Calculated properties

With r²SCAN, we obtain for GaN (wurtzite), Mg content 16.7% and Ti content 16.7% of cation sites ((0001) film, -2% biaxial strain, one Ga32Mg8Ti8N48 SQS, lowest-barrier unconstrained switching path found, 48 f.u.) (remark: not checked against measurements) an energy barrier for polarization reversal of 97.6 meV per formula unit.

Calculations on ZnO (wurtzite), Na content 8.33% and In content 8.33% of cation sites (stress-free, one Zn40Na4In4O48 SQS, most favourable unconstrained ferroelectric reversal path identified in a cell of 48 f.u.) with r²SCAN (remark: not checked against measurements) yield an energy barrier for polarization reversal of 51.7 meV per formula unit.